DFT results

Task: estimate the r2SCAN+rVV10 result for PbAuInO$_5$ [#33].
Answer: volumetric mass density 10.31 g cm⁻³, E$_{hull}$ (compound itself excluded from the hull) 54 meV atom⁻¹, cohesive energy of the solid 3.99 eV atom⁻¹ and DOS at the Fermi level 0.07 per eV per atom

Task: estimate the r2SCAN+U result for K$_3$V$_2$O$_6$ [#139].
Answer: volumetric mass density 3.37 g cm⁻³

Q: What does r2SCAN+rVV10 give for Sn$_3$Se$_5$ [#164]?
A: The volumetric mass density is 5.83 g cm⁻³, the E$_{hull}$ (compound itself excluded from the hull) is 21 meV atom⁻¹, the cohesive energy of the solid is 3.42 eV atom⁻¹ and the DOS at the Fermi level is 0.12 per eV per atom.

Q: What does DFT-r2SCAN give for MgScN [#166]?
A: The volumetric mass density is 3.23 g cm⁻³, the E$_{hull}$ (compound itself excluded from the hull) is 669 meV atom⁻¹, the cohesive energy of the solid is 4.29 eV atom⁻¹ and the DOS at the Fermi level is 0.35 per eV per atom.

Q: What does DFT-r2SCAN give for MgHfTa$_2$N$_4$ [#51]?
A: The volumetric mass density is 12.17 g cm⁻³, the E$_{hull}$ (compound itself excluded from the hull) is -34 meV atom⁻¹, the cohesive energy of the solid is 6.96 eV atom⁻¹ and the DOS at the Fermi level is 0.01 per eV per atom.

Q: What does r2SCAN+U give for Zn4NiO5 [R3m]?
A: The volumetric mass density is 5.85 g cm⁻³ and the E$_{hull}$ (compound itself excluded from the hull) is 60 meV atom⁻¹.

Q: What does r2SCAN+rVV10 give for ZrMoO$_5$ [#2]?
A: The volumetric mass density is 4.65 g cm⁻³, the E$_{hull}$ (compound itself excluded from the hull) is 78 meV atom⁻¹ and the cohesive energy of the solid is 6.50 eV atom⁻¹.

Task: estimate the r2SCAN+U result for CoRh$_3$O$_6$ [#7].
Answer: volumetric mass density 7.67 g cm⁻³, E$_{hull}$ (compound itself excluded from the hull) 58 meV atom⁻¹ and DOS at the Fermi level 0.30 per eV per atom